Compound  Symmetry  Method  Remark  Result
NbCo3P2  P2_1/m  r2SCAN+rVV10  -  largest atomic moment 1.29 μB; magnetisation 0.33 T; size of the spin polarisation at Fermi level 2 %; lead of parallel spins over the best other order 11 meV per magnetic atom
Mn4Ir2PtGa  Imm2  r2SCAN  -  largest atomic moment 3.87 μB; magnetisation 0.00 T; size of the spin polarisation at Fermi level 0.00 %; lead of parallel spins over the best other order -203 meV per magnetic atom
BaIn2RuO6  C2/m  r2SCAN  the magnetic order is undecided  largest atomic moment 1.20 μB; magnetisation 0.14 T; lead of parallel spins over the best other order 0.0 meV per magnetic atom
YPdRuO5  C2/c  r2SCAN  -  largest atomic moment 1.35 μB; magnetisation 0.00 T; lead of parallel spins over the best other order -49 meV per magnetic atom
YFe3Si2  P6/mmm  r2SCAN  -  largest atomic moment 2.29 μB; magnetisation 0.00 T; size of the spin polarisation at Fermi level 0.00 %; lead of parallel spins over the best other order -92 meV per magnetic atom
PaMn2Ga2  I4/mmm  r2SCAN  -  largest atomic moment 3.60 μB; magnetisation 0.00 T; size of the spin polarisation at Fermi level 0.00 %; lead of parallel spins over the best other order -101 meV per magnetic atom
FePdSbO5  Imma  r2SCAN+U+rVV10  -  largest atomic moment 3.84 μB; magnetisation 0.00 T; lead of parallel spins over the best other order -11 meV per magnetic atom
LaMnRhO4  P2_1  r2SCAN+U  -  largest atomic moment 4.14 μB; magnetisation 0.00 T; lead of parallel spins over the best other order -75 meV per magnetic atom
Mo5Mn6Si8  Pnma  r2SCAN  the magnetic order is undecided  largest atomic moment 2.76 μB; magnetisation 0.70 T; size of the spin polarisation at Fermi level 0.00 %; lead of parallel spins over the best other order 3 meV per magnetic atom
YNi3Al4O12  Im-3  r2SCAN  -  largest atomic moment 0.85 μB; magnetisation 0.20 T; lead of parallel spins over the best other order 1 meV per magnetic atom
iron ditelluride  C2/m  r2SCAN+rVV10  -  largest atomic moment 2.44 μB; magnetisation 0.00 T; size of the spin polarisation at Fermi level 0.00 %; lead of parallel spins over the best other order -29 meV per magnetic atom
Mn4BeAlB4  Pmma  r2SCAN  -  largest atomic moment 2.39 μB; magnetisation 0.00 T; size of the spin polarisation at Fermi level 0.00 %; lead of parallel spins over the best other order -92 meV per magnetic atom
MgNiFeSnSe4  Pmmn  r2SCAN+rVV10  -  largest atomic moment 3.09 μB; lead of parallel spins over the best other order -223 meV per magnetic atom
MgNiZrO4  P4_122  r2SCAN+U  -  largest atomic moment 1.65 μB
Li12AgTi5Si6O29  Cm  r2SCAN  the magnetic order is undecided  largest atomic moment 0.43 μB; magnetisation 0.02 T; lead of parallel spins over the best other order -1 meV per magnetic atom
Sr3VO5  Pcca  r2SCAN+U  the magnetic order is undecided  largest atomic moment 0.77 μB; magnetisation 0.00 T; lead of parallel spins over the best other order 0.0 meV per magnetic atom